First-principles data

Within r²SCAN, trigonal MoZrC (space group P31m) (remark: doubtful) is found to have a phonon-limited basal-plane resistivity at 300 K of 106.8 μΩ·cm, a c-axis electron-phonon resistivity at 300 K of 114.0 μΩ·cm, an electron-phonon coupling strength λ of 0.350 and an electronic mean free path ℓ at 300 K of 3.263 nm. Within DFT-LDA, Li2MgGeTe4 (space group I-4) (+2% biaxial strain in the (001) plane, other dimensions held) is found to have a calculated band gap of 1.0 eV. Within HSE06+D3(BJ), rhombohedral As2Sb2S3Te3 (space group R-3m) is found to have an E_form of 0.0 eV atom⁻¹. Within r²SCAN, tetragonal ZnFeZr2 (space group P4/mmm) is found to have a polycrystalline longitudinal sound velocity of 4.677 km s⁻¹, a transverse elastic wave velocity in the polycrystal of 2.267 km s⁻¹ and an elastic Debye temperature θ_D of 291.6 K. O1-NiO2 (space group P-3m1) (+1.5% uniaxial strain along [1-100], other dimensions held) was studied in DSH, where its calculated band gap equals 2.4 eV. Within PET-OMAD-S (machine-learned potential), CaMgIn (space group P4/nmm) is found to have an arithmetic mean of the Voigt and Reuss shear moduli of 12.30 GPa, a modulus of elasticity (Hill average) of 33.01 GPa, an elastic stiffness coefficient c11 of 39.18 GPa, an elastic stiffness coefficient c12 of 35.40 GPa, an elastic stiffness coefficient c13 of 28.70 GPa and an elastic stiffness coefficient c33 of 49.03 GPa. tetragonal GaZr2Sb3 (space group P-4m2) was studied in r²SCAN (remark: without LO-TO splitting), where its highest optical phonon frequency at Γ equals 200 cm⁻¹. orthorhombic AlGa3AsSb3 (space group Pmm2) was studied in HSE (remark: doubtful), where its reciprocal of the direction-averaged inverse hole effective mass equals 0.129 m_e. WPt5 (space group P-62m) (at 6 GPa) was studied in HSE (remark: without LO-TO splitting), where its highest optical phonon frequency at Γ equals 198 cm⁻¹. Within GGA-PBEsol, tetragonal PoGa2S4 (space group I4/m) (+3.6% biaxial strain in the (001) plane, other dimensions held) is found to have a strain-induced change in total energy of 6.278 meV per atom and a ⟨σ_∥⟩ (tension positive) of 1.056 GPa. MgZrPdAl (space group F-43m) was studied in rev-vdW-DF2, where its mean atomic volume equals 18 A^3/atom. orthorhombic Mg2GeZnO4 (space group Pmm2) was studied in SG4, where its reciprocal of the direction-averaged inverse hole effective mass equals 0.783 m_e.